[ωB97X-D3(BJ)] reactant complex of the gas-phase protolysis Ru(acac)3 + HCl → Ru(acac)2Cl + Hacac, doublet; Hacac: acetylacetone (enol), acac: acetylacetonate: hydrogen–oxygen distance for the bond that the reaction forms = 1.77 Å, MBO(H–O) for the bond formed during the reaction = 0.05
[DFT-r2SCAN] amorphous GaZnO_x (Ga/Zn = 1/2), O atom (bonded to 1 Ga and 2 Zn; 3.33 Å from the defect) at an O vacancy with one H 2.4 Å away (charge -1; as H on metal; the missing O was bonded to 1 Ga and 3 Zn; the metals nearest to the vacant site are Zn at 1.6 Å, Ga at 1.8 Å, Zn at 2.0 Å, Zn at 2.5 Å and Zn at 3.5 Å) (remark: not checked against measurements; a learned potential made the glass; metals trap two of the electrons, and in HSE06 such forms are almost never as stable as charge +1; without the cell's charged background, about 0.2 eV higher per unit of positive charge; with the core hole its sign may differ): ΔEB(O 1s, initial state) with respect to the pristine-film O average = -0.07 eV, O 1s binding energy shift in the initial-state approximation, relative to the same atom without the defect = -0.04 eV
[RPBE//rev-vdW-DF2] step CH4* → CH3* + H* on CH3-precovered IrAl(110) (Al/Ir termination, 7.8 CH3 nm⁻²), surface cell area 1.02 nm² (remark: not checked against measurements): ΔrE for separately adsorbed species = 2.08 eV
[ωB97X-D3(BJ)] gaseous W(CH3O)2Cl4: μ = 1.73 D